- HgZnSe2 (I-42d, No. 122): Stillinger-Weber (force field) (remark: without LO-TO splitting) highest zone-center phonon 313 cm⁻¹
- SrAu2SnS4 (I222, No. 23): PET-MAD-S 1.6 (machine-learned potential) volume 25.6 Å³ per atom
- OsTlOCl4 (C2/m, No. 12): LDA density of states within about 0.2 eV of the Fermi level 0.431 states/eV per atom
- MoW2O8 (Amm2, No. 38), N_O (site 2 of 6), 12.5% N substitution: AM05 density of states within about 0.4 eV of the Fermi level 0.128 states/eV per atom
- Cu3SbTeS3 (Cm, No. 8): PET-OMat-S (machine-learned potential) energy of mixing from Cu3SbS4 and Cu3SbTe4 in the I-42m structure 21.53 meV/atom
- VNi5In (P4/mmm), neutral In-on-V antisite, 28-atom cell: r²SCAN density of states within about 0.4 eV of the Fermi level 0.576 states/eV per atom
- AgZnTe2 (I-42d, No. 122), (110)-oriented surface, 4.4 Å thick film: GGA-PBEsol surface energy 0.33 J/m²
- BaSrPtO3 (C2/m): GGA-PBEsol transverse speed of sound in a polycrystal 2.537 km/s, elastic Debye temperature 334.2 K
- TaV5Rh2 (P-4m2, No. 115): r²SCAN lattice constant a 4.800 Å, lattice constant c 4.868 Å
- HfVSe3Te (Cm, No. 8), free-standing 2D crystal, number of layers: 1: r²SCAN+D3(BJ) (remark: doubtful) work function 5.45 eV
- Al8Si (I4/mmm, No. 139), Tl_Al (next to 10 Al and 2 Si), sublattice concentration 1/64: r²SCAN+SOC (remark: doubtful: it includes the strain energy of another functional's geometry) substitution energy 1.60 eV
- HfGa2-type TiAl2, Mn_Al (next to 8 Al and 4 Ti), sublattice concentration 1/16: GGA-PBEsol substitution energy 0.70 eV
- In3S4 (I41/amd, No. 141), substitutional vanadium on the indium site (6-fold site), sublattice concentration 1/12: mBEEF density of states within about 0.4 eV of the Fermi level 0.309 states/eV per atom, spin polarisation near the Fermi level -7.85 %, net spin moment of the cell 2.581 μB, largest spin moment on one atom 2.395 μB
- Hg3Te2Se (Pm, No. 6): Stillinger-Weber (force field) energy of mixing from HgSe and HgTe in the R3m structure 7.512 meV/atom
- zirconium carbosulfide MAX phase (P63/mmc, No. 194): GGA-PBEsol (remark: doubtful: the average over energy may be far from the value at the Fermi level itself, and can even change the other way) density of states within about 0.4 eV of the Fermi level 0.224 states/eV per atom
- Sc3Cu (Immm, No. 71), (010)-oriented surface, 4.8 Å thick film: LDA work function 3.45 eV
- Sc3CoZn2 (P4/mmm), (110) surface, 9.0 Å film: BEEF-vdW density of states within about 0.2 eV of the Fermi level 0.828 states/eV per atom, spin polarisation near the Fermi level -1.67 %, largest spin moment on one atom 0.277 μB
- lithium oxide (P42/mnm, No. 136), N_O, sublattice concentration 1/8: SCAN (remark: doubtful: it includes the strain energy of another functional's geometry) substitution energy 5.63 eV
- Pd8InSn2 (Immm, No. 71), (001)-oriented surface, 12.1 Å thick film: HSE (remark: doubtful: it includes the strain energy of another functional's geometry) surface energy 1.35 J/m²
- Pb4S3Te (Cm, No. 8), H_i^0, 32-atom supercell: HSE computed widest gap near the Fermi level 0.562 eV, computed gap between filled and empty levels 0.000 eV
- Ta6W5Al (C2/m, No. 12), Vac_Ta^0 (next to 1 Al, 6 Ta and 7 W), 24-atom supercell: GGA-PBEsol density of states within about 0.4 eV of the Fermi level 0.771 states/eV per atom
- Y2OS2 (P21/c), (001) surface, 10.1 Å film: r²SCAN ionization energy 6.29 eV
- Ba4SbBr5 (C2/m, No. 12), (110)-oriented surface, 9.5 Å thick film: HSE computed band gap 2.21 eV
- Sc4Li2AlGa3 (Amm2, No. 38): HSE formation energy -0.44 eV per atom